DFT results

| Formula | Symmetry | Case | Method | Remark | Result | experiment |
|---|---|---|---|---|---|---|
| a-InGaZnO₄ | - | one H2 molecule | rev-vdW-DF2 on r2SCAN+rVV10 geometries | not checked against measurements; a learned potential made the glass; for the intact gas, which may also react with the glass; in some cells the energy may include a settling of the glass | insertion energy at the most favorable site (from the gas phase, negative when bound, median across 5 cells) 0.31 eV | - |
| the gas-phase dissociative electron attachment e⁻ + Ge(iPr)Cl3 → Ge(iPr)Cl2⁻ + Cl | - | - | PBE0-D3(BJ)//ωB97X-D3(BJ) | not checked against measurements | thermodynamic threshold energy at 0 K 1.23 eV | - |
| PtAl2 | Fm-3m | fluorite-type structure, in tension along [111], other stresses relaxed | r²SCAN | - | ε_trans (⊥ load, ⊥ [11̄0]) at ε_axial = +1% -0.3 %; ε_trans (⊥ load, ⊥ [11̄0]) at ε_axial = +2.5% -0.9 %; ε_trans (⊥ load, ⊥ [11̄0]) at ε_axial = +5% -1.7 %; ε_trans (⊥ load, ⊥ [11̄0]) at ε_axial = +7.5% -2.5 %; ε_trans (⊥ load, ⊥ [11̄0]) at ε_axial = +10% -3.4 %; ε_trans (⊥ load, ⊥ [11̄0]) at ε_axial = +12.5% -4.3 % | - |
| cubic NiAl | Pm3̄m | step along [1-10] on the (110) surface, unreconstructed, one layer high, from the vicinal (2 2 -1) surface with terraces 5.7 Å wide, second lowest-energy edge termination in PBEsol at midway chemical potentials, whose least coordinated atom is Ni with 7 neighbours, with 0.5 fewer Al atoms per period than the crystal and its terraces would have | LDA on rescaled PBEsol geometries | such dipoles came out smaller than the few measured ones | step-induced dipole moment μ per edge repeat (μ > 0 lowers the work function) 0.073 D | - |
| clean Cu(111) | - | ordered monolayer of the phosphonic acid C12H27O3P (R-PO(OH)2 → RPO3* + H2, R = dodecyl), 3.64 molecules per nm², 1 per cell | BEEF-vdW on rev-vdW-DF2 geometries | not checked against measurements | energy change per molecule on reaction of the gas with the uncoated surface (negative if energy is released) -0.62 eV; work function Φ of the uncoated substrate 4.99 eV | - |
| C54-TiSi₂ | - | sulfur incorporated on the silicon sublattice (S_Si) | PBEsol | not checked against measurements | lowest principal elastic dipole moment (positive sign: defect expands the lattice) -3.5 eV; intermediate principal elastic dipole component (sign convention: positive = expansive) -1.0 eV; elastic dipole tensor, max. principal value (> 0 for expansion) 0.0 eV | - |
| decomposition of adsorbed Ni(CO)₂ to adsorbed Ni(CO) and adsorbed CO on the Ni(111) surface | - | - | rev-vdW-DF2 | - | nickel-oxygen distance in the activated complex (bond being broken) 3.23 angstrom; ν‡ (magnitude of the imaginary frequency, fixed slab) 39 cm^-1; net QTAIM charge on the adsorbate in the transition state -0.60 e; ΔE_ZPE‡ for the forward reaction 0.00 eV | - |
| D022-TiGa₃ | - | - | PBEsol | - | unit-cell edge length a 3.747 angstrom; c-axis length 8.676 angstrom | a = 3.789, c = 8.734 Å (D022) |
| hexagonal LaAuSb | P6₃/mmc | r2SCAN structure | HSE06 + Boltzmann transport with a constant mean free path | not checked against measurements; without dispersion, so weakly bound layers or chains may lie too far apart; its Fermi surface is small, so slight doping could change this greatly; this method found a gap on its coarse mesh, which may be false | transverse ordinary magnetoresistance Δρ/ρ_0 (three-axis mean, B × mean free path = 100 T·nm) 15 %; transverse ordinary magnetoresistance Δρ/ρ_0 (three-axis mean, B × mean free path = 1000 T·nm) 370 %; longitudinal orbital MR (three-axis average, field × mean free path = 100 T nm) 4.5 %; longitudinal orbital MR (three-axis average, field × mean free path = 1000 T nm) 25 % | - |
| ZnCl₂ + SiH₂Cl₂ → Zn(SiHCl₂)Cl + HCl (silylation, gas phase) | - | - | transition-state theory with Eckart tunneling on ωB97M-V//ωB97X-D3(BJ) | not checked against measurements | log10 of the per-collision reaction probability at 100 °C in the high-pressure limit -28.0; log10 of the per-collision reaction probability at 200 °C in the high-pressure limit -22.9; log10 of the per-collision reaction probability at 300 °C in the high-pressure limit -19.5; log10 of the per-collision reaction probability at 400 °C in the high-pressure limit -17.1 | - |
| TiO₂:Ga,Mo (rutile, 2 Ga_Ti + 1 Mo_Ti in 8 f.u.) | - | lowest arrangement found, stress-free, space group Imm2, the ideal rutile cell's axes a ≤ b | LDA | not checked against measurements; the cell is polar, so this may be a frozen ferroelectric's response; undoped rutile TiO2 comes out much too soft; includes local shifts around the defects | ionic polarisation using formal charges 10.9 μC/cm2 | - |
| a-Hf₂Si₂O₅N₂ | - | reaction Si-N + HF → Si-F + H-N of one molecule with one Si-N bond, at one 1.69 Å bond picked for a low transition state, with the attacked Si bonded to 3 O and 1 N, and the leaving N to 1 Si and 3 Hf at angles of 95°, 97° and 138° to the bond | r2SCAN+rVV10 | a learned potential made the glass | theoretical Γ-point band gap of the cell before the molecule is introduced 3.23 eV | - |
| V_O defect in amorphous In-Zn oxide, In/Zn = 1/3 | - | 153-atom sample no. 6 | HSE06 | a learned potential made the glass; not checked against measurements; corrected for the glass's own relaxation | percolation barrier for migration, referenced to the deepest site, charge +2 1.51 eV | - |
| h-BN | - | iridium incorporated on the boron sublattice (Ir_B) | HSE06 | a charge may not be stable | most positive stable charge state 2 e | - |
| C2H2 adsorbed on hydroxylated monoclinic ZrO2(-111), with 4.5 bridging OH per nm² | - | coverage 0.75 per nm², intact | ωB97M-V//r2SCAN+rVV10 | not checked against measurements; a bond of the surface opens | E_ad (negative values indicate attraction to the surface) -0.52 eV | - |
| non-crystalline In–Ga–Zn oxide with [In]:[Ga]:[Zn] = 1:1:2 | - | O atom (neighbours Ga at 1.82 Å (which has 4 O), Zn at 1.89 Å (4 O), Zn at 2.03 Å (4 O)), defect-free, quenched sample 3 | r2SCAN ΔSCF | not checked against measurements; a learned potential made the glass | O 1s core-level shift (CLS) from the mean O binding energy in the pristine film -0.56 eV | - |
| monoclinic HfO₂ | - | oxygen monovacancy (V_O), on the O site with 3 Hf neighbours at a mean 2.08 Å, net spin 0 μB at charge +2 and 1 μB at charge +1 | r²SCAN | the host also self-traps holes; such barriers missed their lab check, and real ones can be far lower | classical barrier to hole trapping by the defect in charge state +1, from configuration-coordinate curves 0.66 eV; activation barrier for capture of a hole at charge +1, Marcus model 0.58 eV | - |
| N in-diffusion at Si-terminated ZrSi₂(021) | - | axes c < a < b, 1.6 N atoms/nm², from its most stable site on the surface to that up to 2.58 Å deep | RPBE on rescaled rev-vdW-DF2 geometries | not checked against measurements | overall activation barrier E_a (not ZPE-corrected) 1.40 eV | - |
| Mo(cyclo[C(CH2CH2)CHCHCHCH]) adsorbed on Mo(110) | - | - | rev-vdW-DF2 | this method missed its lab check | formation energy, ΔE_form, using solid Mo, CH₄ gas and H₂ gas as references 5.91 eV | - |
| organosilicate glass (SiCOH) with CH3/Si = 2/3 (Si₂₇C₁₈O₄₅H₅₄ model) | - | reaction Si-CH3 + HBr → Si-Br + CH4 of one molecule with one Si-CH3 bond, at one 1.85 Å bond picked for a low transition state, with the attacked Si bonded to 3 O and 1 C, and the leaving C to 3 H and 1 Si at angles of 110°, 111° and 112° to the bond | r2SCAN+rVV10 | barely checked against measurements; the glass is a bond-switching model; probably about 0.2 eV too low, to judge by coupled cluster on molecules | barrier height ΔE‡ relative to the infinitely separated molecule and glass 1.19 eV; energy barrier relative to the most stable pre-reaction complex at the bond 1.54 eV | - |
| Si₂Cl₆* → 2 SiCl₃* on the Si-terminated (112) surface of tetragonal MoSi₂ | - | - | r2SCAN+rVV10//rev-vdW-DF2 | the same calculation in rev-vdW-DF2 missed its lab check; the path may rise further; only an estimate, as no saddle converged | forward activation barrier from the adsorbed reactant 0.69 eV; transition-state energy relative to the gas-phase reactant 0.09 eV | - |
| 4H-SiC | P6₃mc | complex of sulfur incorporated on the carbon sublattice and vanadium incorporated on the silicon sublattice, 4H polytype, charge +2, Cs but nearly C3v symmetry, atom: the defect's S, with 3 Si and 1 V as neighbours | PBEsol at r2SCAN's lattice | - | highest local vibrational mode (LVM) frequency with only this atom allowed to move 386 cm^-1 | - |
| cubic C | Fd3̄m | substitutional potassium impurity (K_C), charge +1, 2 unpaired electrons, no free-carrier scattering, 1e20 defects/cm³ | r2SCAN + T-matrix and Boltzmann transport | this method missed its lab check on dopants that give free carriers; leaves out scattering by the defect's spin or reorientation | mean phonon-defect scattering rate at 4 THz (force-constant perturbation only) 0.74 ns⁻¹; mean phonon-defect scattering rate at 6 THz (force-constant perturbation only) 4.5 ns⁻¹; mean phonon-defect scattering rate at 8 THz (force-constant perturbation only) 21 ns⁻¹; mean phonon-defect scattering rate at 12 THz (force-constant perturbation only) 250 ns⁻¹; mean phonon-defect scattering rate at 16 THz (force-constant perturbation only) 180 ns⁻¹; mean phonon-defect scattering rate at 24 THz (force-constant perturbation only) 130 ns⁻¹ | - |
| aqueous [In(NH3)(OH)(H2O)4]²⁺ | - | octahedral, singlet | ωB97M-V/SMD//B3LYP-D4 with no outer waters | - | In–NH3 Wiberg bond index 0.39; WBO(In–OH) 0.60; smallest In–O(water) Wiberg bond index (WBI) 0.27; In–H₂O Wiberg bond order (highest value) 0.28 | - |
| amorphous SiO₂ surface bearing 4.1 OH groups per nm² | - | reaction Mo(CO)6 → Mo(CO)5* + CO at a full inhibitor layer of trimethoxy(propyl)silane (bound by Si(nPr)(OMe)3 + H* → SiC5H13O2* + CH4O; 2.8 per nm²), 1.45 nm² cell, gas at 10 Pa | transition-state theory on r2SCAN+rVV10 | not checked against measurements; from a constrained structure, not a true saddle; one patch of a glass that a learned potential made; the final products' energy is unknown; the slab has a lower form; with estimated vibrations | log10(net TOF / s⁻¹) at 150 °C, without competing reactions -38.5; log10(net TOF / s⁻¹) at 250 °C, without competing reactions -31.2; log10(net TOF / s⁻¹) at 350 °C, without competing reactions -26.3 | - |
| Si | - | complex of a substitutional tin impurity and a nitrogen interstitial (Sn_Si–Nᵢ), in its lowest form at each charge | DD-r2SCAN | - | lowest diagonal component of the elastic dipole tensor in its principal axes, for charge state -1 and a Fermi level at the valence band edge (positive if it swells the crystal) -3.4 eV; middle eigenvalue of the elastic dipole tensor, charge state -1, E_F at the valence band maximum (positive for lattice expansion) 8.7 eV; largest elastic dipole eigenvalue at charge -1, Fermi energy at the valence-band maximum (positive if the lattice expands) 19.8 eV | - |
| H-free amorphous silicon oxycarbide with 9 at.% C (Si₄₂C₁₀O₆₄ model) | - | reaction Si-O + HF → Si-F + H-O of one molecule with one Si-O bond, at one 1.61 Å bond picked as typical, with the attacked Si bonded to 4 O, and the leaving O to 2 Si at an angle of 122° to the bond | rev-vdW-DF2 on r2SCAN+rVV10 geometries | not checked against measurements; the glass is a bond-switching model | E(pre-reaction complex) − E(empty glass) − E(free molecule) -0.38 eV | - |
| a-Si₂N₂O | - | reaction Si-O + H2O → Si-OH + H-O of one molecule with one Si-O bond, at one 1.63 Å bond picked for a low transition state, with the attacked Si bonded to 3 O and 1 N, and the leaving O to 2 Si at an angle of 122° to the bond, in the product | r2SCAN+rVV10 | a learned potential made the glass; the attacked bond doesn't fully break | net Bader charge of the silicon atom under attack 3.21 e; Bader charge of the leaving oxygen -1.52 e; QTAIM charge of the molecule's O atom -1.43 e; q_Bader(transferred H) 0.68 e | - |
| gaseous GaH(NMe3) | - | name: hydrido(trimethylamine)gallium | binary-encounter-Bethe (BEB) theory on Hartree-Fock orbitals with an ωB97M-V threshold | not checked against measurements | peak total electron-impact ionisation cross-section 14.4 Å²; electron energy at the ionization cross section maximum 71 eV | - |
| the reaction NO* → N* + O* on Ru(0001) | - | - | rev-vdW-DF2 | this method missed its lab check | forward activation barrier from the adsorbed reactant 0.90 eV | - |
| beta-Si₃N₄ | - | arsenic incorporated on the nitrogen sublattice (As_N), on the N site with 3 Si neighbours at a mean 1.74 Å, net spin 1 μB at charge -1 and 0 μB at charge -2, in a metastable form at charge -2 | r2SCAN + one-dimensional multiphonon theory with HSE06 coupling | one charge is never the lowest (negative U); from an extrapolated curve; other routes probably dominate; such values missed their lab check badly, and real capture can be far faster | direct NMP hole capture cross section, 300 K, charge state -2 2.9e-22 cm² | - |
| Al/Rh-terminated RhAl(110) with one Al atom 2.2 Å below the surface replaced by Ta | - | - | rev-vdW-DF2 | - | vertical position of Ta above the clean surface's outermost atoms -2.07 angstrom; off-site relaxation distance of tantalum 0.11 angstrom; closest tantalum–rhodium contact distance 2.51 angstrom; closest tantalum–aluminum contact distance 3.01 angstrom; q_Bader(Ta) 1.39 e; max. host atom displacement 0.11 angstrom | - |